DFT results

crystal	symmetry	system	functional	remark	result	measured
Al2Co15Pr2	R-3m, no. 166	-	DFT (r2SCAN)	4f moments left out	highest magnetic moment on any atom 1.84 μB; magnetic polarization J 1.09 T; absolute spin polarisation at the Fermi level 47 %; lowest energy among non-FM spin configurations, referenced to FM 116 meV per magnetic atom	-
NdCsS2	P63/mmc, no. 194	-	DFT (r2SCAN)	-	density 4.52 g/cm^3; energy relative to the most stable decomposition products -158 meV atom⁻¹	-
Hf2Ba3O7	I4/mmm, no. 139	-	the study of doping limits (r2SCAN, against HSE06's band edges)	-	n-type Fermi-level limit below E_C 0.02 eV; p-type doping limit relative to the valence band maximum 0.85 eV	-
LuTiO3Br	C2/m	(001) surface	DFT (r2SCAN)	-	depth of the conduction band minimum below the vacuum level in semilocal DFT 4.55 eV; IE (semilocal DFT) 7.71 eV	-
alpha-GeTe	-	-	hybrid DFT (HSE06)	-	calculated band gap 0.7 eV	optical gap 0.5 eV
InYSe2	R-3m, no. 166	-	DFT (r2SCAN)	-	B_0 41 GPa	-
Cu8Si	I4/mmm	-	r2SCAN, harmonic	-	r2SCAN frequency of the lowest optical mode at Γ (negative values denote imaginary frequencies) 132 cm-1; highest Γ-point phonon frequency without LO-TO splitting (r2SCAN) 278 cm-1; lowest r2SCAN vibrational frequency among modes that double the unit cell (negative for an imaginary mode) 64 cm-1; most negative vibrational frequency with the r2SCAN meta-GGA (0 if all frequencies are real) 0 cm-1; highest frequency in the r²SCAN phonon dispersion 296 cm-1; mean phonon wavenumber at the r²SCAN level 176 cm-1	-
ThMn12-type Be12Ti	-	(101) slab	DFT (r2SCAN)	-	specific surface energy 2.4 J/m^2	-
ThNi5	P6/mmm	(21-31) surface	DFT (r2SCAN)	-	work function Φ 4.0 eV	-
IrLa3Si2	Pnma, no. 62	-	DFT (r2SCAN)	-	B_0 62 GPa	-
Sb2Se	P-3m1, no. 164	-	rev-vdW-DF2	-	mean atomic volume 29 Å^3/atom	-
InZnAsSe	R3m, no. 160	bands: hse06, direction: fastest, kelvin: 300, field: 100, length: 50	ensemble Monte Carlo (on r2SCAN's valleys corrected by HSE06)	-	peak electron drift velocity 1.99 10⁷ cm/s; E-field to attain 90% of max. electron velocity 9.0 kV/cm; field E_peak of maximum electron drift velocity 12 kV/cm; drop in electron drift velocity from its peak to its value at twice the peak field 30 %; average electron velocity over the first 50 nm at 100 kV/cm 4.59 10⁷ cm/s; longitudinal electron mobility (∥ E, Monte Carlo) 2600 cm²/Vs	-